Calculated properties

| compound | symmetry | system | theory | computed E_gap [eV] |
|---|---|---|---|---|
| trigonal Au4BiIn4Sn | #156 | 1/1 superlattice | revTPSS | 0.00 |
| NbSe2H | R3m | - | DD-r²SCANH | 1.98 |
| cubic Cu4ScSn | #216 | - | rMS-RPBEl | 0.00 |
| rhombohedral CuTi2Zn3 | #166 | - | LDA | 0.00 |